DFT results

Calculations on orthorhombic ordered Ti2PdSi0.5Ge1.5 in Amm2, orthorhombic with DFT (r2SCAN) yield an average distance from Ge to its 9 nearest neighbors of 2.619 Å.
Calculations on orthorhombic ordered Sc4Sn0.5Ge1.5N in Amm2, orthorhombic with DFT (r2SCAN) yield an average distance from Ge to its 9 nearest neighbors of 2.968 Å.